| Formula | Symmetry | System | Theory | Volume [Å³ per atom] |
|---|---|---|---|---|
| SrCu2O3 | Cmmm | pressurized to 15 GPa | LDA | 11.1 |
| La2AuGe | Fm-3m | - | LDA | 25.0 |
| VFeCoGa | F-43m | - | LDA | 11.1 |
| Cu3VS3Se | R3m | -0.75% axial strain in the [11-20] direction | HSE06 | 20.8 |
| ScNbMoGa | Cmm2 | - | HSE03 | 17.6 |
| MgSc2Zr | P4mm | - | PBEsol | 22.8 |
| Sn2PbSi5 | Cmm2 | - | r2SCAN | 25.6 |
| V2Ru | I4/mmm | - | r2SCAN | 13.2 |
| AsFCl2 | Cm | at 6 GPa | rVV10 | 19.6 |
| Ta7In | Fm-3m | - | PBEsol | 18.2 |
| PbSiCSn | R3m | - | PBEsol | 21.6 |
| Pb2SeTe | C2/m | - | HSE06 | 31.9 |
| Cs2NaRhF6 | Fm-3m | - | BLYP | 18.1 |
| Pb2ZnSe2Te | P-3m1 | - | r2SCAN | 27.2 |
| CdZn4S2Te3 | R3m | biaxially strained by -1.6% in the (10-10) plane | r2SCAN | 25.6 |
| MgZn2O3 | I-4m2 | - | LDA | 11.4 |